According to rev-vdW-DF2//r2SCAN+rVV10, Mo(CO)6 adsorbed on a free monolayer of WS2 (coverage 0.72 per nm², intact) (remark: not checked against measurements) has an adsorption energy (negative if bound) of -0.33 eV.
According to r2SCAN on HSE06 geometries, interstitial Cu adjacent to a substitutional Ge atom in diamond cubic Si in Fd-3m (charge 0, spin 1/2, about C2v symmetry, nucleus: Cu with 9 Si at 2.42 to 2.76 Å and 1 Ge at 2.79 Å, part of the defect and with the most spin) (remark: transition-metal guests' couplings missed their lab check; probably depends on the cell's size) has an isotropic ⁶³Cu hyperfine coupling a of 1472 MHz and an axial ⁶³Cu hyperfine coupling b (A∥ = a + 2b) of -0.48 MHz.
At the DD-RSH-CAM + a hydrogenic model with r2SCAN's band mass level, interstitial Li in BiSbTe3 in P2/m (chemically ordered alloy) (remark: an unsure finite-size correction; a lower state may be missing; spin-orbit coupling matters here, and is left out; this method missed its lab check) shows a transition level above valence band (+1/0) of 0.47 eV and a transition level below conduction band (+1/0) of 0.00 eV.
According to RPBE//rev-vdW-DF2, the reaction SiH3Cl* → SiH2Cl* + H* on Si-terminated Mo3Si(110) precovered with 3.7 PF3 per nm² (1.35 nm² cell) (remark: the layer rearranges into a higher form than its reference, and a lower one may exist) has a reverse activation barrier from the separately adsorbed products of 0.38 eV, an energy of the transition state relative to the gas-phase reactant of 0.47 eV and an energy of the transition state less that on the clean surface, both relative to the gas of 1.20 eV.
At the DFT-HSE06 level, N on O's site near the interface of Al2O3 on Al0.25Ga0.75N(0001) (0.7 Å into the amorphous Al2O3 from interface 1, the Ga face, (0001), of Al0.25Ga0.75N against Al2O3, at a site bonded to 2 Al + 1 Ga, Fermi level at the VBM of Al0.25Ga0.75N, against N2 molecules and O2 molecules) (remark: one site in one model; not checked against measurements) shows a formation energy (charge +2) of 3.18 eV, a formation energy (charge +1) of 3.76 eV, a formation energy (charge 0) of 5.10 eV and a formation energy (charge -1) of 7.54 eV.
According to HSE06 on r2SCAN geometries, an O atom (bonded to 2 Ga and 1 Zn; 2.24 Å from the defect) at interstitial H (charge -1; as H on metal; nearest metals Ga at 1.5 Å, Zn at 2.8 Å, Zn at 2.9 Å, Ga at 3.1 Å and Ga at 3.2 Å) in amorphous oxide of Ga and Zn in the atomic ratio 1:1 (remark: such values missed their lab check; a learned potential made the glass; usually not the lowest form at this charge) has a quadrupole coupling C_Q of ¹⁷O of 4.76 MHz.
At the LAK on r2SCAN geometries level, an H atom (of a hydroxyl; nearest O at 0.977 and 1.98 Å; its O has In at 2.14 Å (which has 5 O), In at 2.20 Å (6 O)) at interstitial H (charge +1; as a hydroxyl; nearest metals In at 2.6 Å, Ga at 2.7 Å, In at 2.7 Å, In at 3.3 Å and In at 3.4 Å) in a-InGaZnO (In:Ga:Zn = 10:1:1) (remark: such values missed their lab check, which had only other elements; a learned potential made the glass; includes a lasting rearrangement of the glass) shows a quadrupole coupling C_Q of ²H of 0.259 MHz and a field-gradient asymmetry η of 0.09.
According to harmonic transition-state theory on r2SCAN+rVV10//rev-vdW-DF2, SiH4* dissociation to SiH3* and H* on the Co/Si-terminated CoSi(100) surface at a preadsorbed CO coverage of 3.4 nm⁻² (1.17 nm² surface supercell) (remark: the same calculation in rev-vdW-DF2 missed its lab check on clean surfaces' barriers; it may split as it lands; the slab's lower magnetic state isn't used) has a log10 of the forward rate constant in s⁻¹ (200 °C) of 11.1, a log10 of the forward rate constant in s⁻¹ (300 °C) of 11.5 and a log10 of the forward rate constant in s⁻¹ (400 °C) of 11.8.